Simulation summary

compound & case & method & remark & ΔI_IR gained per cell (equal-height single line) [km/mol] \\
\hline
Si(001)-(2×1) surface terminated with hydrogen except at the reaction site & gain peak (mostly the symmetric Si-H stretch of SiH2 bonded to Cl and Sn) in the infrared difference spectrum (after less before, reacting groups only, field normal to the surface, 20 cm-1 line width) of the step SiH2Cl2(g) → SiH2Cl* + Cl* (at the two atoms of one dimer (bare Si and bare Sn)), cell area 2.4 nm² & r2SCAN+rVV10 & not checked against measurements; this method's intensities are noisy on Si and Ge, and weak ones by twofold or more; the product may have lower forms & 14 \\
a-SiO₂ surface at a coverage of 4.1 OH/nm² & gain peak (mostly the antisymmetric Si-O stretch of O bonded to two Si) in the infrared difference spectrum (after less before, reacting groups only, field normal to the surface, 20 cm-1 line width) of the step O-H* + Si2Cl6 → O-Si(SiCl3)Cl2* + HCl (SiCl3 = trichlorosilyl), cell area 1.5 nm² & r2SCAN+rVV10 & not checked against measurements; one small patch, and a learned potential made the glass; the product may have lower forms & 330 \\